| formula | space group | system | functional | remark | defect formation enthalpy ΔH_f [eV] |
|---|---|---|---|---|---|
| CoPTe | Pmn21 | neutral P vacancy, 24-atom cell, from the pure elements | SevenNet-l3i5 (machine-learned potential) | - | 1.8 |
| KHg2AlS4 | I222 | neutral missing potassium atom (VK), 32-atom cell, from the pure elements | hybrid DFT (HSE06) | doubtful: it includes the strain energy of another functional's geometry | 4.7 |
| CuSnBiSe3 | P21/m | neutral missing tin atom (VSn), 24-atom cell, from the pure elements | r2SCAN+rVV10 | - | 0.7 |
| La2ScPdO6 | C2/m | neutral missing oxygen atom (VO) (3-fold site), 30-atom cell, from the pure elements | r2SCAN+rVV10 | - | 2.7 |
| TaRu3IrCo3 | P-4m2 | neutral missing iridium atom (VIr), 32-atom cell, from the pure elements | DFT (r2SCAN) | - | 2.7 |
| B3P2As | P3m1 | neutral missing arsenic atom (VAs), 24-atom cell, from the pure elements | vdW-DF-cx | doubtful: it includes the strain energy of another functional's geometry | 5.0 |
| La2Rh4ZnGa3 | P-4m2 | neutral missing rhodium atom (VRh) (site 2 of 3), 30-atom cell, from the pure elements | SevenNet-l3i5 (machine-learned potential) | - | 1.2 |
| Ba2Pt6GaAs | R-3m | neutral missing platinum atom (VPt), 30-atom cell, from the pure elements | PET-MAD-S 1.6 (machine-learned potential) | - | 0.8 |
| ordered Mg0.5Zn0.5Ga2O4 | C2/m | neutral missing oxygen atom (VO) (next to 3 Ga and 1 Mg), 28-atom cell, from the pure elements | DFT (r2SCAN) | - | 5.5 |
| YSc2InN | P4/mmm | neutral missing indium atom (VIn), 30-atom cell, from the pure elements | DFT (r2SCAN) | - | 4.1 |
| Sc4Ga2CN | P-3m1 | neutral hydrogen at an interstitial site (H_i), 32-atom cell, from the pure elements | DFT-PBEsol | - | -0.6 |
| YTaCo4B4 | P4/mmm | neutral missing cobalt atom (VCo), 40-atom cell, from the pure elements | PET-OMat-S (machine-learned potential) | - | 2.7 |
| ordered Zr0.75Ti0.25As | P3m1 | neutral missing zirconium atom (VZr) (site 2 of 3), 32-atom cell, from the pure elements | optB86b-vdW | doubtful: it includes the strain energy of another functional's geometry | 3.0 |
| Sn3Ge5Si4 | Cm | neutral Sn-on-Si antisite (next to 1 Ge and 3 Sn), 36-atom cell, from the pure elements | DFT (LDA) | doubtful: it includes the strain energy of another functional's geometry | 0.0 |
| LaIrCu | C2/m | neutral Ir vacancy, 36-atom cell, from the pure elements | hybrid DFT (HSE06) | doubtful: it includes the strain energy of another functional's geometry | 2.3 |
| Sc3Ga | Pm-3m | neutral oxygen at an interstitial site (O_i), 32-atom cell, Sc-rich | DFT (r2SCAN) | - | -6.8 |